First-principles data

the gas-phase ion-pair formation e⁻ + SnMeF3 → SnMeF2⁺ + F⁻ + e⁻ was studied in CCSD(T)//ωB97X-D3(BJ) (remark: not checked against measurements), where its thermochemical threshold E_th(0 K) equals 9.98 eV. A carbon-on-silicon substitution adjacent to a germanium-on-silicon substitution in low quartz (SiO2) (spin-1/2 center with charge +1 and roughly C1 symmetry) was studied in PBEsol on HSE06 geometries, where its total carbon spin population equals 0.00 electrons, its total germanium spin population equals 0.00 electrons, its total oxygen spin population equals 1.01 electrons and its total silicon spin population equals -0.01 electrons. Within ωB97M-V/SMD//B3LYP-D4, the aqueous cleavage of the Si-B bond of SiH2(OH)-BH3⁻ (a cluster model of boron-doped silicon) by HF (direct mechanism with no adduct intermediate, 3 additional explicit waters, etchant concentration 1 mol/L) (remark: this method missed its lab check) is found to have a gas-phase electronic energy term in the Gibbs free energy barrier ΔG‡ at 25 °C of -36.2 kJ mol⁻¹, a continuum solvation contribution to the Gibbs energy of activation at 25 °C of 67.9 kJ mol⁻¹, a vibrational zero-point term in the activation Gibbs energy at T = 25 °C of 1.3 kJ mol⁻¹, a thermal enthalpy contribution to the Gibbs free energy of activation at 25 °C of 0.0 kJ mol⁻¹ and a −TΔS‡ at 25 °C of 46.5 kJ mol⁻¹. A C atom (in C2H6N; bonded to 3 H and N; one of 2 alike) of reacted Ti(NMe2)4 (split into C6H18N3Ti (on O and Zn) and C2H6N (on Ga)) on pristine am-InGaZnO4 surface (coverage = 0.86/nm2) was studied in HSE06 ΔSCF on r2SCAN+rVV10 geometries (remark: not checked against measurements; one small patch, and a learned potential made the glass; other products may be lower), where its ΔBE(C 1s) vs. C bonded to 3 H and N in Ti(NMe2)4(g) equals 0.34 eV. Tricarbonyl(trimethylenemethane)ruthenium adsorbed on a full inhibitor layer of (dimethylamino)trimethylsilane (bound by SiMe3(NMe2) + H* → SiC3H9* + C2H7N; 2.5 per nm²), less one molecule per cell, on amorphous HfO2 film surface with an areal OH density of 6.7/nm² (1.19 nm² of surface per supercell) was studied in rev-vdW-DF2//r2SCAN+rVV10 (remark: not checked against measurements; one patch of a glass that a learned potential made), where its molecular adsorption energy (negative if bound) equals -0.66 eV. Within r2SCAN meta-GGA, Cl on Al's site in Os2Al3 [I4/mmm] (the 2a Al site) is found to have a defect relaxation volume (245-site supercell) of 5.4 Å^3, a separation between the defect atom and its nearest Os neighbour of 2.34 Å, an off-center displacement of the Cl defect atom of 0.62 Å and a net atomic charge of the Cl defect atom from Bader analysis of -0.55 e. One impact of a neutral 6.8 eV Xe atom on bare Pt(111) surface (30° off normal, 0 K slab, initial line of flight 0.83 and 1.94 Å from two outermost-layer Pt atoms) was studied in r2SCAN molecular dynamics (remark: one trajectory, not a mean), where its end-of-run kinetic energy of the non-escaping atoms at t = 390 fs equals 1.98 eV, its end-of-run PE gain (after 390 fs) equals 1.25 eV and its energy extracted by the damping forces emulating the rest of the solid over the whole 390 fs run equals 1.30 eV. Within HISS, nitrogen substituting for oxygen in amorphous indium gallium zinc oxide (In:Ga:Zn = 1:1:4) (O site originally coordinated by two Zn at 1.90 and 1.91 Å and one In at 2.07 Å) (remark: a learned potential made the glass; not checked against measurements, and a related check on crystals missed; a single hole may be bound too weakly; one site in one model; may include the glass's own relaxation; includes a lasting rearrangement of the glass) is found to have an effective two-electron correlation energy (U_eff) of 0.75 eV. Within r2SCAN+rVV10//rev-vdW-DF2, *RhH(PF3)4 + *H → *Rh(PF3)4 + *H2 on the mixed Al/Rh-terminated RhAl(110) surface (remark: this method puts whole depositions too far uphill) is found to have a reaction energy at infinite separation of the adsorbed species of -1.26 eV. MoCl5 adsorbed on a full inhibitor layer of butylamine (bound by BuNH2 → C4H10N* + ½ H2; 5.6 per nm²) on pristine (100) surface of TiN (1.78 nm² of surface per supercell) was studied in transition-state theory on optB88-vdW//r2SCAN+rVV10 (remark: not checked against measurements; the adsorbed precursor is ionized, so this holds only at about one per cell; with estimated vibrations), where its Arrhenius activation energy of molecular desorption at 400 °C equals 1.34 eV, its log10 of the rate coefficient for molecular desorption in s⁻¹ at 250 °C equals 3.9, its log10 of the rate coefficient for molecular desorption in s⁻¹ at 400 °C equals 6.8 and its log10 of the rate coefficient for molecular desorption in s⁻¹ at 550 °C equals 8.6. Gold in an interstitial position in monoclinic ZrO2 was studied in G₀W₀@r2SCAN + r2SCAN relaxation energies (remark: a lower state may be missing; spin-orbit coupling matters here, and is left out; less sure for a partly filled d or f shell; the carriers may be the host's own; the host's gap may be too narrow; not converged with the cell's size; not checked against measurements), where its (-1/+1) level relative to the valence band maximum equals 3.69 eV. Within LAK, Pt3Ge2 [Cmcm] (r2SCAN structure, axes a < c < b) is found to have a specific Sharvin conductance, (001) plane of 0.518 ×10¹⁵ S/m², a specific Sharvin conductance, (100) plane of 0.735 ×10¹⁵ S/m², a specific Sharvin conductance, (010) plane of 0.506 ×10¹⁵ S/m², a specific Sharvin conductance, (110) plane of 0.716 ×10¹⁵ S/m², a specific Sharvin conductance, (101) plane of 0.690 ×10¹⁵ S/m² and a specific Sharvin conductance, (011) plane of 0.516 ×10¹⁵ S/m². Within r2SCAN-D4//ωB97X-D3(BJ), gaseous Ga(NHMe) (name: (methylamido)gallium) (remark: not checked against measurements) is found to have an adiabatic IP of 7.77 eV. Within scalar-relativistic Hartree-Fock, an isolated neutral Na–Cr atom pair (lowest electronic state obtained, classical binary collision, repulsive part of the potential only, energy in the centre-of-mass frame) (remark: not checked against measurements) is found to have a diffusion cross section at 100 eV of 2.92 Å², a diffusion cross section at 300 eV of 1.53 Å², a diffusion cross section at 1000 eV of 0.695 Å² and a diffusion cross section at 3000 eV of 0.313 Å². Within r2SCAN ΔSCF on r2SCAN+rVV10 geometries, a C atom (bonded to 2 H, and to 2 Si of the surface) of intact adsorbed CH2 on bare Si(100) in the p(2×2) buckled-dimer reconstruction (coverage = 0.85/nm2) (remark: not checked against measurements) is found to have a ΔE_B(C 1s) relative to C bound to 4 H in CH4(g) of -2.24 eV, a C 1s CLS in the initial-state approximation, relative to C bonded to 4 H in an isolated CH4 molecule of 1.55 eV and a core-hole screening part of the C 1s CLS relative to C coordinated to 4 H in an isolated CH4 molecule of -3.79 eV. Within rev-vdW-DF2, the surface reaction MoOBr(ads) → MoO(ads) + Br(ads) on the Mo/N-terminated (001) plane of β-Mo2N (remark: the saddle has no imaginary mode on a rigid slab) is found to have a Mo–Br distance in the transition state, breaking bond of 3.71 Å, a net Bader charge of the adsorbate at the transition state of -0.91 e and a ZPVE correction to the forward barrier height of -0.02 eV.